{"compound": "K4Ba4Bi4HfSn3O24", "space_group": "Fmmm", "method": "HSE", "calculated band gap with spin-orbit coupling [eV]": 0.77}